Simulation summary

Q: What does r2SCAN meta-GGA give for CaMgAl (#74)?
A: The density is 2.09 g/cm3, the energy relative to the most stable decomposition products is 35 meV/atom, the cohesive energy per atom is 2.68 eV per atom and the DOS at the Fermi level is 0.55 per eV per atom.

Task: estimate the r2SCAN meta-GGA result for Ta11ReSi24 (#5).
Answer: density 9.22 g/cm3, cohesive energy per atom 6.19 eV per atom and DOS at the Fermi level 0.292 per eV per atom

Q: What does r2SCAN meta-GGA give for YCuSi2 (#63)?
A: The density is 5.15 g/cm3, the energy relative to the most stable decomposition products is 52 meV/atom, the cohesive energy per atom is 4.95 eV per atom and the DOS at the Fermi level is 0.17 per eV per atom.

Task: estimate the r2SCAN meta-GGA result for CaTi2SnO6 (#38).
Answer: density 4.54 g/cm3, energy relative to the most stable decomposition products 39 meV/atom and cohesive energy per atom 6.14 eV per atom